Computed values

We ran r²SCAN+D3(BJ)-ATM on a neutral Zn-on-Te antisite (site 6 of 7) in HgZn6Te7 (P1) (28-atom cell, from the pure elements) and found that its defect formation enthalpy ΔH_f is 3.77 eV.
When the neutral point defect As_Sb in As2 Ga4 P1 Sb1 (P-42m, tetragonal) (32-atom cell, from the pure elements) is calculated with r2SCAN meta-GGA, the defect formation enthalpy ΔH_f is -0.73 eV.
When the neutral point defect v_N (next to 3 Y and 3 Zr) in N3 Y2 Zr2 (P-1, triclinic) (35-atom cell, from the pure elements) is calculated with BEEF-vdW (remark: doubtful: it includes the strain energy of another functional's geometry), the defect formation enthalpy ΔH_f is 4.02 eV.
When the neutral point defect v_Te (site 3 of 3) in Cd7 Se5 Te3 Zn1 (P3m1, trigonal) (48-atom cell, from the pure elements) is calculated with HSE06 hybrid DFT (remark: doubtful: it includes the strain energy of another functional's geometry), the defect formation enthalpy ΔH_f is 2.47 eV.
When the neutral point defect v_In (site 2 of 4) in Ag3 Au5 In6 Sn2 (Pmm2, orthorhombic) (32-atom cell, from the pure elements) is calculated with PET-MAD-S 1.6 (machine-learned potential), the defect formation enthalpy ΔH_f is 0.79 eV.
We ran r²SCAN+rVV10 on the neutral point defect v_Ni in C1 Co2 Ni1 Sc1 (P4/mmm, tetragonal) (30-atom cell, from the pure elements) and found that its defect formation enthalpy ΔH_f is 0.03 eV.
When a neutral Te-on-Se antisite (site 1 of 2) in Zn4Se3Te (Amm2) (32-atom cell, from the pure elements) is calculated with DFT (PBEsol), the defect formation enthalpy ΔH_f is 0.60 eV.
When the neutral point defect F_i in ordered InAs0.75Sb0.25 (Pmm2, orthorhombic) (32-atom cell, from the pure elements) is calculated with HSE06 hybrid DFT (remark: doubtful: it includes the strain energy of another functional's geometry), the defect formation enthalpy ΔH_f is -2.09 eV.
We ran AM05 on the neutral point defect v_K (site 1 of 2) in Br5 In2 K3 (I4/mmm, tetragonal) (30-atom cell, from the pure elements) (remark: doubtful: it includes the strain energy of another functional's geometry) and found that its defect formation enthalpy ΔH_f is 3.44 eV.
We ran HSE06 hybrid DFT on a neutral H interstitial in ScAl4N5 (Cm) (50-atom cell, from the pure elements) (remark: doubtful: it includes the strain energy of another functional's geometry) and found that its defect formation enthalpy ΔH_f is 2.42 eV.
We ran DFT (PBEsol) on the neutral point defect Ca_Bi in Bi2 Ca1 P2 Pt7 (I4/mmm, tetragonal) (24-atom cell, from the pure elements) (remark: doubtful) and found that its defect formation enthalpy ΔH_f is -1.55 eV.
When a neutral Rh interstitial in LaRhAl11 (P-1) (26-atom cell, from the pure elements) is calculated with HSE06 hybrid DFT (remark: doubtful: it includes the strain energy of another functional's geometry), the defect formation enthalpy ΔH_f is -1.04 eV.
When the neutral point defect O_i in Ag1 F5 Mg2 (Cmcm, orthorhombic) (48-atom cell, from the pure elements) is calculated with r²SCAN+D4 (remark: doubtful: it includes the strain energy of another functional's geometry), the defect formation enthalpy ΔH_f is 2.29 eV.
When the neutral point defect Pt_Ni (site 2 of 3) in Ge4 Ni3 Pt1 Ru3 (P3m1, trigonal) (33-atom cell, from the pure elements) is calculated with HSE06 hybrid DFT (remark: doubtful: it includes the strain energy of another functional's geometry), the defect formation enthalpy ΔH_f is -0.01 eV.
We ran PBEsol+D3(BJ) on the neutral point defect v_Rb in Mg4 Rb1 Sb3 (P4/mmm, tetragonal) (32-atom cell, from the pure elements) (remark: doubtful: it includes the strain energy of another functional's geometry) and found that its defect formation enthalpy ΔH_f is 3.11 eV.
We ran DFT (PBEsol) on the neutral point defect v_Y (12-fold site) in Pt5 Si2 Y2 (P4/mmm, tetragonal) (36-atom cell, from the pure elements) and found that its defect formation enthalpy ΔH_f is 4.88 eV.
When the neutral point defect Rh_Mn in Cu2 Mn1 Rh5 (I4/mmm, tetragonal) (32-atom cell, from the pure elements) is calculated with r2SCAN meta-GGA, the defect formation enthalpy ΔH_f is 0.76 eV.
When the neutral point defect v_N (site 1 of 5) in Al3 Ga3 N5 P1 (Pm, monoclinic) (24-atom cell, from the pure elements) is calculated with DFT (PBEsol), the defect formation enthalpy ΔH_f is 4.05 eV.
We ran r2SCAN meta-GGA on the neutral point defect N_i in Co3 Mn2 Ni3 (P4mm, tetragonal) (32-atom cell, from the pure elements) and found that its defect formation enthalpy ΔH_f is 0.06 eV.
When the neutral point defect H_i in Mg5 Si3 Sr2 (P4mm, tetragonal) (30-atom cell, from the pure elements) is calculated with r2SCAN meta-GGA, the defect formation enthalpy ΔH_f is -0.31 eV.
When the neutral point defect Cu_Pd (next to 4 Cu and 8 Pd) in Cu1 Nb1 Pd6 (P4/mmm, tetragonal) (32-atom cell, from the pure elements) is calculated with HSE06 hybrid DFT (remark: doubtful: it includes the strain energy of another functional's geometry), the defect formation enthalpy ΔH_f is -0.08 eV.
When the neutral point defect Hg_S (site 1 of 4) in Hg2 S4 Se3 Zn5 (Cm, monoclinic) (42-atom cell, from the pure elements) is calculated with MACE-MPA-0+D3(BJ) (machine-learned potential), the defect formation enthalpy ΔH_f is 3.44 eV.
We ran SOGGA on the neutral point defect v_Au in Au1 Pt5 Zn2 (Pbam, orthorhombic) (32-atom cell, from the pure elements) (remark: doubtful: it includes the strain energy of another functional's geometry) and found that its defect formation enthalpy ΔH_f is 1.83 eV.
When the neutral point defect v_Se (site 3 of 5) in Mg1 Se5 Te2 Zn6 (R3m, rhombohedral) (42-atom cell, from the pure elements) is calculated with AM05 (remark: doubtful: it includes the strain energy of another functional's geometry), the defect formation enthalpy ΔH_f is 3.70 eV.